DFT results

TaFe₂ in No. 194, Zn-on-Fe substitution (ZnFe) (site 2 of 2), x_Zn = 4.17% by GGA-PBEsol (remark: doubtful) => electronic density of states near the Fermi level (within about 0.4 eV) 1.238 states/eV per atom, near-EF spin polarization 2.55 %, net spin magnetization integrated over the cell 8.94 Bohr magnetons, highest spin moment of any atom 1.005 Bohr magnetons
MnCoB₄ in No. 25 by r²SCAN => electronic density of states near the Fermi level (within about 0.4 eV) 0.274 states/eV per atom
W₂Ta₂S₃Te₃Se₂ in No. 156, Bi-on-Ta substitution (BiTa) (6-fold site), x_Bi = 25% by optB88-vdW => electronic density of states near the Fermi level (within about 0.4 eV) 0.478 states/eV per atom
Mo₂ReS₅Se, two-dimensional structure by WC (remark: doubtful) => electronic density of states near the Fermi level (within about 0.4 eV) 0.369 states/eV per atom
Ti₄PtNi₃Si₄ in No. 6 by r²SCAN => electronic density of states near the Fermi level (within about 0.4 eV) 0.455 states/eV per atom
Ga6N5P in P3m1, C substituting for N (site 2 of 5), 1 in 15 by vdW-DF-C09 => electronic density of states near the Fermi level (within about 0.4 eV) 0.038 states/eV per atom
WTiSe₂Te₂ in No. 156, neutral antisite W on the Ti sublattice (WTi), 24-site supercell by rev-vdW-DF2 (remark: doubtful: the average over energy may be far from the value at the Fermi level itself, and can even change the other way) => electronic density of states near the Fermi level (within about 0.4 eV) 0.459 states/eV per atom
Ti₄CN₃ in No. 166, B-on-C substitution (BC), 1/4 substitution by GGA-PBEsol => electronic density of states near the Fermi level (within about 0.4 eV) 0.354 states/eV per atom